Formula & Space group & Method & Result \\
\hline
AuZn2Ga8 & C2/m & DFT-r2SCAN & Fermi-level density of states g(E_F) in the presence of SOC 0.28 per eV per atom \\
AgCuSb2Se4 & C2 & r2SCAN+rVV10 & Fermi-level density of states g(E_F) in the presence of SOC 0.02 per eV per atom \\
Sc4IrAl12 & Im-3m & DFT-r2SCAN & Fermi-level density of states g(E_F) in the presence of SOC 0.31 per eV per atom; cohesive energy with SOC 4.40 eV per atom \\
CoNiSn6 & C2/m & DFT-r2SCAN & Fermi-level density of states g(E_F) in the presence of SOC 0.34 per eV per atom \\